Calculated properties

NbInPb (space group Cmcm, No. 63) (with the lattice vectors of NbInSn) was studied in r2SCAN+SOC, where its density of states within about 0.2 eV of the Fermi energy equals 0.339 states/eV per atom.
Within r2SCAN, MgZnO₂ (space group Pmmn, No. 59) is found to have a distance from Zn to its farthest first-shell neighbor of 2.153 Å.
AlAsSe3 (space group C2/m) was studied in r2SCAN+D3(BJ), where its enthalpy of formation equals -0.5 eV per atom.
BaSrSn₂N₄ (space group I4̄, No. 82) (uniaxial strain ∥ [110]: +1%, transverse dimensions constant) was studied in r2SCAN (remark: without LO-TO splitting), where its highest phonon wavenumber at q = 0 (without LO–TO splitting) equals 667 cm^-1.
Al₅N₄Sb (space group I4̄m2, No. 119) was studied in HSE06, where its atomic volume equals 13 Å3/atom.
Within AM05, 2H-SiC (space group P63mc) (-4.5% uniaxial strain along [0001]) is found to have a ΔE vs. the undeformed cell of 36.58 meV/atom and a uniaxial tensile stress (negative in compression) of -25.18 GPa.
Ta₂Ru (space group I4/mmm, No. 139) was studied in HSE06, where its enthalpy of formation equals -0.4 eV per atom.
ZrIrRhNi (space group Pmmm, No. 47) was studied in HSEsol, where its calculated E_gap equals 0.0 eV.
SnSi₄ (space group C2/m, No. 12) was studied in PET-OMAD-S (machine-learned potential), where its atomic volume equals 22 Å3/atom.
magnesium boron nitride (Mg₃BN₃) (space group P4/mmm, No. 123) was studied in PBEsol (remark: without LO-TO splitting), where its highest phonon wavenumber at q = 0 (without LO–TO splitting) equals 1741 cm^-1.
CuScCl₄ (space group I4̄, No. 82) was studied in r2SCAN (remark: doubtful: two programs disagree under PBEsol), where its length of lattice vector a equals 5.511 Å.
Within r2SCAN, Na₂TaBiO₆ (space group R3, No. 146) is found to have a frequency of the lowest Γ-point optical mode (negative values denote imaginary frequencies) of 61.10 cm^-1, an average high-frequency dielectric constant of 5.096, a n_avg (long-wavelength limit, mean over directions) of 2.257 and a signed birefringence (n_ε − n_ω) of 0.027.